r²SCAN run on Cr3Si-type V3Pt, W-on-vanadium substitution (W_V), 1 in 24 finished: unit cell dimension a = 4.794 Å, average distance from the impurity site to the 14 nearest atoms = 2.804 Å, ΔV_atom/V_atom = 0.660 %
SevenNet-l3i5 (machine-learned potential) run on Zr2Ag4Zn3 [Fmmm] finished: E_form = -0.15 eV/atom